Calculated properties

* Hf1 Se8 Sn1 Ta2 (C2/m): HISS (remark: doubtful: it includes the strain energy of another functional's geometry) energy of mixing ΔE_mix (reference states: TaSnSe4 and TaHfSe4, both in space group P2/m) 5.100 meV/atom